{"compound": "TiCrN2", "space_group": "P4/mmm", "system": "substitutional iron impurity at the chromium site (FeCr), sublattice concentration 1/8", "method": "r²SCAN", "lattice constant a [Å]": 2.978, "lattice constant c [Å]": 4.184, "mean distance from the doped site to its 6 nearest neighbours [Å]": 2.149, "change in volume per atom [%]": 0.029}
{"compound": "MgZnO2", "space_group": "R3m", "system": "(11-20) slab, 4.9 Å slab", "method": "HSE06@PBE", "electron affinity [eV]": 3.18}
{"compound": "MgSiO3", "space_group": "R3c", "method": "GGA-PBEsol", "formation energy [eV/atom]": -2.77, "observed": "MgSiO3 (enstatite, Pbca): formation enthalpy = -1548.9 kJ/mol (298 K)"}
{"compound": "AlInN2", "space_group": "P4/mmm", "system": "(110) slab, 8.8 Å slab", "method": "GGA-PBEsol", "mean distance to the nearest neighbour [Å]": 2.095, "distance between the film's outermost nuclei [Å]": 6.864, "shortest distance between two atoms [Å]": 1.980}
{"compound": "ScAu3", "space_group": "P63/mmc", "system": "(0001) slab, 9.6 Å slab", "method": "r²SCAN", "remark": "doubtful: it includes the strain energy of another functional's geometry", "surface energy [J/m2]": 1.21}
{"compound": "MnP-type IrSi", "space_group": "Pnma", "method": "WC", "remark": "doubtful: it includes the strain energy of another functional's geometry", "formation energy [eV/atom]": -0.72, "observed": "formation enthalpy = -134 kJ/mol (298 K)"}
{"compound": "AlCu", "space_group": "P4/mmm", "system": "(110) slab, 7.9 Å slab", "method": "GGA-PBE", "density of states within about 0.2 eV of the Fermi level [states/eV per atom]": 0.344}
{"compound": "TaWSe4", "system": "Fe substituting for Ta in a sheet, 1 in 6", "method": "MACE-MPA-0 (machine-learned potential)", "substitution energy [eV]": 2.23}
{"compound": "Sc3In2GaN6", "space_group": "R3", "method": "PW91", "calculated band gap [eV]": 1.56}
{"compound": "SnSi2C3", "space_group": "Imm2", "system": "substitutional phosphorus impurity at the carbon site (PC) (4-fold site), sublattice concentration 1/15", "method": "GGA-PBE", "substitution energy [eV]": 1.55}
{"compound": "BAs", "space_group": "P-6m2", "method": "MACE-MPA-0 (machine-learned potential)", "remark": "doubtful: it includes the strain energy of another functional's geometry", "formation energy [eV/atom]": 0.40}
{"compound": "alpha-Sn", "space_group": "Fd-3m", "system": "(001) slab, film thickness: 4.9 Å, termination: H", "method": "GGA-PBEsol", "electron affinity [eV]": 3.74}
{"compound": "Mg2Cd2Zn3HgTe8", "space_group": "Cm", "method": "GGA-PBEsol", "formation energy [eV/atom]": -0.39}
{"compound": "ZrWC", "space_group": "P3m1", "system": "(11-20) slab, 4.7 Å slab", "method": "GGA-PBE", "density of states within about 0.2 eV of the Fermi level [states/eV per atom]": 0.621}
{"compound": "Y3In2Al2GaN8", "space_group": "Cm", "system": "substitutional titanium impurity at the yttrium site (TiY) (site 3 of 3), sublattice concentration 1/6", "method": "GGA-PBEsol", "calculated widest gap near the Fermi level [eV]": 0.981, "calculated gap between filled and empty levels [eV]": 0.000}
{"compound": "Ge2SeTe", "space_group": "Cm", "system": "(010) surface, 12.1 Å film", "method": "LDA", "remark": "doubtful: it includes the strain energy of another functional's geometry", "surface energy [J/m2]": 0.50}